First-principles data

Within r2SCAN shifted to the HSE06 gap, RbBiIF3 (C2/m) is found to have a static refractive index n(0) of 1.90, a high-frequency dielectric constant ε∞ of 3.60, an index of refraction at 589 nm of 1.97, a long-wavelength birefringence of 0.097, a birefringence Δn at 589 nm of 0.128 and a reciprocal dispersive power of 17.
RhNaF5 (#15) was studied in r2SCAN shifted to the HSE06 gap, where its static refractive index n(0) equals 1.66, its high-frequency dielectric constant ε∞ equals 2.77, its index of refraction at 589 nm equals 1.73, its long-wavelength birefringence equals 0.061, its birefringence Δn at 589 nm equals 0.063 and its photon energy hν at the 1 per micron onset of direct absorption equals 2.53 eV.
RbTa(AsO4)2 (C2/m) was studied in r2SCAN shifted to the HSE06 gap, where its static refractive index n(0) equals 1.72, its high-frequency dielectric constant ε∞ equals 2.96, its index of refraction at 589 nm equals 1.75, its long-wavelength birefringence equals 0.037, its birefringence Δn at 589 nm equals 0.038 and its reciprocal dispersive power equals 37.
GeSi3O8 (#154) was studied in r2SCAN shifted to the HSE06 gap, where its static refractive index n(0) equals 1.56, its high-frequency dielectric constant ε∞ equals 2.43, its index of refraction at 589 nm equals 1.57, its long-wavelength birefringence equals 0.005, its birefringence Δn at 589 nm equals 0.005 and its reciprocal dispersive power equals 81.
Within r2SCAN shifted to the HSE06 gap, alpha-Na2S2 is found to have a static refractive index n(0) of 1.90, a high-frequency dielectric constant ε∞ of 3.61, an index of refraction at 589 nm of 1.96, a long-wavelength birefringence of 0.423, a birefringence Δn at 589 nm of 0.475 and a photon energy hν at the 1 per micron onset of direct absorption of 4.45 eV.
Pb2Cs3I3Br4 (#71) was studied in r2SCAN shifted to the HSE06 gap with spin–orbit coupling, where its static refractive index n(0) equals 2.13, its high-frequency dielectric constant ε∞ equals 4.55, its index of refraction at 589 nm equals 2.43, its long-wavelength birefringence equals 0.212, its birefringence Δn at 589 nm equals 0.478 and its photon energy hν at the 1 per micron onset of direct absorption equals 1.46 eV.
Within r2SCAN shifted to the HSE06 gap, MgCe2N2Se2 (#12) is found to have a static refractive index n(0) of 3.06, a high-frequency dielectric constant ε∞ of 9.39, an index of refraction at 589 nm of 3.97, a long-wavelength birefringence of 0.278, a birefringence Δn at 589 nm of 0.299 and a photon energy hν at the 1 per micron onset of direct absorption of 1.84 eV.
PdNiRb2Cl6 (#225) was studied in r2SCAN+U shifted to the HSE06 gap, where its static refractive index n(0) equals 2.04, its high-frequency dielectric constant ε∞ equals 4.16, its index of refraction at 589 nm equals 2.19, its photon energy hν at the 1 per micron onset of direct absorption equals 2.80 eV, its computed absorption edge offset above Eg equals 1.20 eV and its photon energy hν at the 10 per micron onset of direct absorption equals 3.17 eV.
Fe2GeI8 (C2/m) was studied in r2SCAN+U+rVV10 shifted to the HSE06 gap, where its static refractive index n(0) equals 2.45, its high-frequency dielectric constant ε∞ equals 5.99, its index of refraction at 589 nm equals 2.94, its long-wavelength birefringence equals 0.261, its birefringence Δn at 589 nm equals 0.633 and its photon energy hν at the 1 per micron onset of direct absorption equals 1.74 eV.
Within r2SCAN shifted to the HSE06 gap, CsTi2P3O10F4 (#13) is found to have a static refractive index n(0) of 1.64, a high-frequency dielectric constant ε∞ of 2.68, an index of refraction at 589 nm of 1.67, a long-wavelength birefringence of 0.053, a birefringence Δn at 589 nm of 0.063 and a reciprocal dispersive power of 28.
Within r2SCAN shifted to the HSE06 gap, Li2Ca3NpO6 (C2/m) is found to have a static refractive index n(0) of 1.85, a high-frequency dielectric constant ε∞ of 3.42, an index of refraction at 589 nm of 1.88, a long-wavelength birefringence of 0.044, a birefringence Δn at 589 nm of 0.050 and a reciprocal dispersive power of 40.
Li6CoOF6 (C2/m) was studied in r2SCAN+U shifted to the HSE06 gap, where its static refractive index n(0) equals 1.52, its high-frequency dielectric constant ε∞ equals 2.31, its index of refraction at 589 nm equals 1.54, its long-wavelength birefringence equals 0.086, its birefringence Δn at 589 nm equals 0.100 and its reciprocal dispersive power equals 48.
CoAg5F8 (#82) was studied in r2SCAN+U shifted to the HSE06 gap, where its static refractive index n(0) equals 2.16, its high-frequency dielectric constant ε∞ equals 4.65, its long-wavelength birefringence equals 0.345, its birefringence Δn at 589 nm equals 0.253, its photon energy hν at the 1 per micron onset of direct absorption equals 1.45 eV and its computed absorption edge offset above Eg equals 0.01 eV.
SnCa2S4 (#40) was studied in r2SCAN+rVV10 shifted to the HSE06 gap, where its static refractive index n(0) equals 2.32, its high-frequency dielectric constant ε∞ equals 5.36, its index of refraction at 589 nm equals 2.44, its long-wavelength birefringence equals 0.075, its birefringence Δn at 589 nm equals 0.085 and its reciprocal dispersive power equals 14.
Within r2SCAN+rVV10 shifted to the HSE06 gap, C22H18Cr2HgO10 (#2) is found to have a static refractive index n(0) of 1.93, a high-frequency dielectric constant ε∞ of 3.72, an index of refraction at 589 nm of 2.03, a long-wavelength birefringence of 0.231, a birefringence Δn at 589 nm of 0.352 and a reciprocal dispersive power of 9.9.
Within r2SCAN shifted to the HSE06 gap, Ti2O9P2 (#2) is found to have a static refractive index n(0) of 1.74, a high-frequency dielectric constant ε∞ of 3.01, an index of refraction at 589 nm of 1.77, a long-wavelength birefringence of 0.087, a birefringence Δn at 589 nm of 0.097 and a reciprocal dispersive power of 26.
Within r2SCAN+rVV10 shifted to the HSE06 gap, Cs2PBr5 (I4mm) is found to have a static refractive index n(0) of 1.98, a high-frequency dielectric constant ε∞ of 3.91, an index of refraction at 589 nm of 2.09, a long-wavelength birefringence of 0.244, a birefringence Δn at 589 nm of 0.332 and a reciprocal dispersive power of 10.
NiZnGeO4 (#63) was studied in r2SCAN+U shifted to the HSE06 gap, where its static refractive index n(0) equals 1.92, its high-frequency dielectric constant ε∞ equals 3.69, its index of refraction at 589 nm equals 1.96, its long-wavelength birefringence equals 0.057, its birefringence Δn at 589 nm equals 0.055 and its reciprocal dispersive power equals 33.
Ag2P2O7 (C2/m) was studied in r2SCAN shifted to the HSE06 gap, where its static refractive index n(0) equals 2.32, its high-frequency dielectric constant ε∞ equals 5.38, its index of refraction at 589 nm equals 3.66, its long-wavelength birefringence equals 1.010, its birefringence Δn at 589 nm equals 3.150 and its photon energy hν at the 1 per micron onset of direct absorption equals 2.17 eV.
NaPbBr2Cl (Cmcm) was studied in r2SCAN shifted to the HSE06 gap with spin–orbit coupling, where its static refractive index n(0) equals 2.11, its high-frequency dielectric constant ε∞ equals 4.43, its index of refraction at 589 nm equals 2.20, its long-wavelength birefringence equals 0.127, its birefringence Δn at 589 nm equals 0.166 and its reciprocal dispersive power equals 15.
K2AuBr7 (I4/mmm) was studied in r2SCAN+rVV10 shifted to the HSE06 gap, where its static refractive index n(0) equals 2.49, its high-frequency dielectric constant ε∞ equals 6.19, its index of refraction at 589 nm equals 3.52, its long-wavelength birefringence equals 0.287, its birefringence Δn at 589 nm equals 0.015 and its photon energy hν at the 1 per micron onset of direct absorption equals 1.92 eV.
Within r2SCAN+rVV10 shifted to the HSE06 gap, C3H2KN5O5 (P21/c) is found to have a static refractive index n(0) of 1.80, a high-frequency dielectric constant ε∞ of 3.23, an index of refraction at 589 nm of 1.87, a long-wavelength birefringence of 0.255, a birefringence Δn at 589 nm of 0.263 and a reciprocal dispersive power of 13.
Within r2SCAN+rVV10 shifted to the HSE06 gap, PdAgCl6 (#15) is found to have a static refractive index n(0) of 2.66, a high-frequency dielectric constant ε∞ of 7.06, an index of refraction at 589 nm of 2.76, a long-wavelength birefringence of 0.487, a birefringence Δn at 589 nm of 0.569 and a photon energy hν at the 1 per micron onset of direct absorption of 1.30 eV.
GaPdF6 (#2) was studied in r2SCAN shifted to the HSE06 gap, where its static refractive index n(0) equals 1.73, its high-frequency dielectric constant ε∞ equals 2.98, its index of refraction at 589 nm equals 1.78, its long-wavelength birefringence equals 0.108, its birefringence Δn at 589 nm equals 0.118 and its reciprocal dispersive power equals 12.